DFT results

SrAg2SiS4 (I-42m) by r2SCAN+rVV10 → crystallographic density D_x 4.43 g/cm³, formation energy ΔE_cp relative to the most competing phases -12 meV atom⁻¹, energy of cohesion 4.20 eV/atom [experiment: density = 4.379 g/cm³ (tetragonal, X-ray density)]
BrHgORb (Pmma) by GGA-PBE → crystallographic density D_x 4.65 g/cm³, formation energy ΔE_cp relative to the most competing phases 11 meV atom⁻¹, energy of cohesion 2.39 eV/atom
UTc2Al (Fm-3m) by GGA-PBE → crystallographic density D_x 11.35 g/cm³, formation energy ΔE_cp relative to the most competing phases 95 meV atom⁻¹, energy of cohesion 6.09 eV/atom, D(E_F) 1.49 per eV per atom
double perovskite CuO6Sr2W by r2SCAN meta-GGA → crystallographic density D_x 6.94 g/cm³, energy of cohesion 5.76 eV/atom
CeFeSi (I41md) by r2SCAN meta-GGA → crystallographic density D_x 6.17 g/cm³, formation energy ΔE_cp relative to the most competing phases 131 meV atom⁻¹, energy of cohesion 4.80 eV/atom, D(E_F) 1.23 per eV per atom
MnAu intermetallic (Pmn21) by r2SCAN meta-GGA → crystallographic density D_x 12.82 g/cm³, formation energy ΔE_cp relative to the most competing phases 19 meV atom⁻¹, energy of cohesion 3.65 eV/atom, D(E_F) 0.34 per eV per atom
LuAuIn intermetallic (F-43m) by r2SCAN meta-GGA → crystallographic density D_x 11.03 g/cm³, formation energy ΔE_cp relative to the most competing phases 73 meV atom⁻¹, energy of cohesion 4.11 eV/atom, D(E_F) 0.98 per eV per atom
B2NiO6Ti (R-3) by GGA-PBE → crystallographic density D_x 4.07 g/cm³, formation energy ΔE_cp relative to the most competing phases 60 meV atom⁻¹, energy of cohesion 6.33 eV/atom
lithium iron oxide Li3Fe6O10 (P1) by r2SCAN+U → crystallographic density D_x 4.58 g/cm³, formation energy ΔE_cp relative to the most competing phases 63 meV atom⁻¹
zirconium copper phosphide ZrCu2P2 (P-3m1) by r2SCAN+rVV10 → crystallographic density D_x 6.10 g/cm³, formation energy ΔE_cp relative to the most competing phases -79 meV atom⁻¹, energy of cohesion 5.05 eV/atom, D(E_F) 0.12 per eV per atom
HoNiO3 perovskite (Pnma) by GGA-PBE → crystallographic density D_x 8.45 g/cm³, formation energy ΔE_cp relative to the most competing phases -16 meV atom⁻¹, D(E_F) 0.17 per eV per atom
B1 CeN by DFT-LDA → crystallographic density D_x 8.39 g/cm³, D(E_F) 1.27 per eV per atom [experiment: density = 8.09 g/cm³ (cubic, theoretical density)]
F4Fe2SrTe (C2) by r2SCAN+U → crystallographic density D_x 4.75 g/cm³, formation energy ΔE_cp relative to the most competing phases 151 meV atom⁻¹
Lu3MgAu2In3 (P-62m) by r2SCAN meta-GGA → crystallographic density D_x 10.69 g/cm³, formation energy ΔE_cp relative to the most competing phases 44 meV atom⁻¹, energy of cohesion 3.82 eV/atom, D(E_F) 0.36 per eV per atom
YCr2Ge2 (I4/mmm) by r2SCAN meta-GGA → crystallographic density D_x 6.22 g/cm³, formation energy ΔE_cp relative to the most competing phases -100 meV atom⁻¹, energy of cohesion 4.29 eV/atom, D(E_F) 0.42 per eV per atom
rubidium potassium platinum telluride RbK3Pt2Te4 (Cm) by r2SCAN+rVV10 → crystallographic density D_x 5.50 g/cm³, formation energy ΔE_cp relative to the most competing phases 17 meV atom⁻¹, energy of cohesion 3.50 eV/atom
Cd2I3MgP (Pm) by r2SCAN+rVV10 → crystallographic density D_x 4.46 g/cm³, formation energy ΔE_cp relative to the most competing phases 60 meV atom⁻¹, energy of cohesion 2.44 eV/atom
hexagonal DyH3O3 (P63/m) by r2SCAN meta-GGA → crystallographic density D_x 5.93 g/cm³, formation energy ΔE_cp relative to the most competing phases -18 meV atom⁻¹ [experiment: density = 5780 kg/m³ (hexagonal)]
Mn2Os intermetallic (Cmcm) by r2SCAN meta-GGA → crystallographic density D_x 11.96 g/cm³, energy of cohesion 4.86 eV/atom, D(E_F) 0.67 per eV per atom
nickel zirconium sulfide NiZr2S4 (Cm) by r2SCAN meta-GGA → crystallographic density D_x 4.53 g/cm³, formation energy ΔE_cp relative to the most competing phases -12 meV atom⁻¹, energy of cohesion 5.55 eV/atom
Heusler Pd2MnAl (Fm-3m) by r2SCAN meta-GGA → crystallographic density D_x 8.41 g/cm³, formation energy ΔE_cp relative to the most competing phases 17 meV atom⁻¹, energy of cohesion 4.47 eV/atom, D(E_F) 0.41 per eV per atom
yttrium beryllium iodide Y3BeI3 (P-31m) by r2SCAN meta-GGA → crystallographic density D_x 4.54 g/cm³, energy of cohesion 3.74 eV/atom, D(E_F) 0.56 per eV per atom
Cs4K2Ni2O7 (C2/m) by r2SCAN+rVV10 → crystallographic density D_x 4.55 g/cm³, formation energy ΔE_cp relative to the most competing phases 37 meV atom⁻¹, energy of cohesion 3.63 eV/atom
nickel bismuth sulfide Ni3Bi2S2 (C2/c) by r2SCAN meta-GGA → crystallographic density D_x 8.66 g/cm³, formation energy ΔE_cp relative to the most competing phases 50 meV atom⁻¹, energy of cohesion 3.76 eV/atom, D(E_F) 0.42 per eV per atom [experiment: Ni3Bi2S2 (parkerite, Pmc21): density = 8.4 g/cm³]
CrSi2 (I4/mmm) by r2SCAN meta-GGA → crystallographic density D_x 5.16 g/cm³, formation energy ΔE_cp relative to the most competing phases -123 meV atom⁻¹, energy of cohesion 4.54 eV/atom, D(E_F) 0.05 per eV per atom [experiment: CrSi2 (P6222): density = 5 g/cm³ (300 K)]
yttrium iridium boride YIr4B4 (P42/n) by r2SCAN meta-GGA → crystallographic density D_x 13.07 g/cm³, energy of cohesion 7.00 eV/atom, D(E_F) 0.24 per eV per atom
TiTa4W3 intermetallic (Im-3m), no spin by r2SCAN meta-GGA → crystallographic density D_x 16.16 g/cm³, D(E_F) 1.032 per eV per atom
scheelite-type KO4Re by r2SCAN+rVV10 → crystallographic density D_x 4.91 g/cm³, formation energy ΔE_cp relative to the most competing phases -206 meV atom⁻¹, energy of cohesion 5.45 eV/atom [experiment: density = 4.68 g/cm³ (tetragonal)]
Cl2CsI (R-3m) by r2SCAN meta-GGA → crystallographic density D_x 3.79 g/cm³, formation energy ΔE_cp relative to the most competing phases -41 meV atom⁻¹, energy of cohesion 2.45 eV/atom [experiment: density = 3.86 g/cm³]
LuWB4 (Cmmm) by r2SCAN meta-GGA → crystallographic density D_x 10.84 g/cm³, formation energy ΔE_cp relative to the most competing phases 9 meV atom⁻¹, energy of cohesion 6.81 eV/atom, D(E_F) 0.05 per eV per atom
cubic BiNa3 by r2SCAN meta-GGA → crystallographic density D_x 4.20 g/cm³, formation energy ΔE_cp relative to the most competing phases 18 meV atom⁻¹, energy of cohesion 1.87 eV/atom [experiment: BiNa3 (P63/mmc): density = 3.7 g/cm³]
TiNbMo intermetallic (I4mm) by r2SCAN meta-GGA → crystallographic density D_x 7.84 g/cm³, formation energy ΔE_cp relative to the most competing phases 21 meV atom⁻¹, energy of cohesion 5.64 eV/atom, D(E_F) 1.35 per eV per atom